DFT (r2SCAN) gives strontium hydride chloride [P4/nmm, tetragonal] a shear modulus of 26 GPa and a Young's modulus of 65 GPa.
r2SCAN+rVV10 gives lithium cadmium borate [P-1, triclinic] a shear modulus of 35 GPa and a Young's modulus of 93 GPa.
r2SCAN+rVV10 gives Sc4In2O [I4/mmm, tetragonal] a shear modulus of 44 GPa and a Young's modulus of 113 GPa.
r2SCAN+rVV10 gives Y2HfS5 [Pnma] a shear modulus of 52 GPa and a Young's modulus of 131 GPa.
DFT-PBEsol predicts that L12 TiAl3 [Pm-3m] has a shear modulus of 75 GPa and a Young's modulus of 184 GPa. In experiments on TiAl3 (tI8, I4/mmm), the shear modulus is 93 GPa (polycrystal, average of single-crystal constants). In experiments on TiAl3 (I4/mmm), the Young's modulus is 215 GPa.
DFT-PBEsol predicts that TiCoNi2 [Amm2, orthorhombic] has a shear modulus of 107 GPa and a Young's modulus of 275 GPa.
DFT (r2SCAN) predicts that Rh4SnSb3 [Pm, monoclinic] has a shear modulus of 62 GPa and a Young's modulus of 164 GPa.
r2SCAN+rVV10 predicts that strontium indate [Pnma, orthorhombic] has a shear modulus of 73 GPa and a Young's modulus of 190 GPa.
r2SCAN+rVV10 gives Sc2SnTe4 [Pnma, orthorhombic] a shear modulus of 23 GPa and a Young's modulus of 58 GPa.
DFT (r2SCAN) predicts that FeCo2Al4 [I4/mmm] has a shear modulus of 102 GPa and a Young's modulus of 244 GPa.
DFT (r2SCAN) gives HfMn2Al5 [I4/mmm, tetragonal] a shear modulus of 93 GPa and a Young's modulus of 215 GPa.
r2SCAN+rVV10 predicts that Lu2Pt [Pnma] has a shear modulus of 29.6 GPa and a Young's modulus of 80.1 GPa.